## C10H8O6Zn [C2/c, No. 15], (010) facet, top layer 2 H, then 2 O
r²SCAN+rVV10 results
average surface stress (f_xx + f_yy)/2 (positive in tension): 0.1 N/m

## Mg2Si2AsP3 [C2], C on As's site, in the growth that favours it most
r²SCAN with HSE06 band edges results
remark: further charges may be stable
defect formation energy with E_F halfway between the VBM and CBM: 2.39 eV

## Sr2CrMoO6 [C2/m], (20-1) surface, ending in half a plane of Cr over 2 O
r²SCAN+U results
magnetic moment within the atomic spheres of the uppermost Cr atoms: 2.05 μ_B
magnetic moment within the atomic spheres of the uppermost Mo atoms: 0.43 μ_B

## Mn3WO6 [R-3, No. 148]
r²SCAN+U results
formation energy from the elements: -2.13 eV/atom